Calculated properties

compound  space group  theory  longest distance from Rh to its first shell of neighbours [Å]
orthorhombic Rh2 Ti1  Cmmm, #65  r2SCAN meta-GGA  2.844